First-principles data

| Crystal | Space group | Case | Method | Remark | Result |
|---|---|---|---|---|---|
| Ir(111), with a quarter layer of O in fcc hollows (2×2) | - | surface Ir atom (bonded to 9 Ir, and to Ti and I of the adsorbate; 1.2 Å below the adsorbate-free surface's top heavy atom; one of 2 alike) beside intact adsorbed TiI4, coverage 0.98 per nm² | r2SCAN on r2SCAN+rVV10 geometries | at best metastable, as a reacted form is lower; a bond of the surface opens | Bader effective charge of iridium in the ground state -0.16 e; Bader charge on Ir in the core-hole state, including the charge of the hole -0.30 e |
| HfN | Fm-3m, #225 | vacancy-mediated migration of Ir, substitutional on the Hf site, paired with V_Hf | r2SCAN | - | Bader charge of Ir in the lowest-energy configuration -0.14 e; local magnetic moment on Ir in the most stable configuration 0 μB; ground-state relaxation volume 3.2 Å3; d_min(Ir-N) in the lowest-energy configuration 1.99 Å |
| excess Ir atom in non-crystalline Al2O3 | - | charge state +1, averaged over cells | r2SCAN | a learned potential made the glass | Bader net charge qB of Ir at the top of the migration barrier 0.20 e; strain energy of the glass at the transition state of migration 3.76 eV |
| TiSi2 | Cmcm, #63 | vacancy-mediated migration of Ir, replacing silicon, paired with a silicon vacancy, with a < c < b | r2SCAN | - | Bader atomic charge of iridium in the transition-state configuration -1.22 e; local magnetic moment on Ir in the transition state 0 μB; relaxation volume ΔV_rel at the transition state -4.2 Å3; minimum Ir-Si distance at the transition state 2.56 Å; minimum Ir-Ti distance at the transition state 2.59 Å |